| Formula | Case | Theory | Remark | E_vac − E_CBM [eV] |
|---|---|---|---|---|
| PtO2 | sheet | optB88-vdW | - | 5.76 |
| W2MoS6 | 2D sheet | DFT (r2SCAN) | - | 4.22 |
| WCrO6 | 2D sheet, constrained to the WMoO6 lattice | LDA+U | doubtful | 8.30 |
| InBr3 | 2D sheet | hybrid DFT (HSE06) | - | 3.96 |
| WMoS3Se | 2D sheet, uniaxially strained in-plane by -2%, normal to a shortest lattice vector | WC | doubtful | 4.15 |
| SnSiS2Se2 | sheet | DFT-PBEsol | - | 5.55 |
| PbFI | 2D sheet, uniaxially strained in-plane by -1%, normal to a shortest lattice vector | rMS-RPBEl | - | 3.82 |
| SnGeS4 | 2D sheet | vdW-DF-cx | - | 5.64 |
| NpSeO5 | sheet | SOGGA | - | 5.41 |
| Pb2SSe | 2D sheet, in-plane strain: -1.6%, biaxial | DFT (LDA) | doubtful | 3.10 |
| HfSn2Se6 | 2D sheet | DFT (r2SCAN) | - | 5.56 |
| Pt3S2Te2Se2 | sheet, +2% biaxial strain in its plane | PBE0@PBE | - | 3.94 |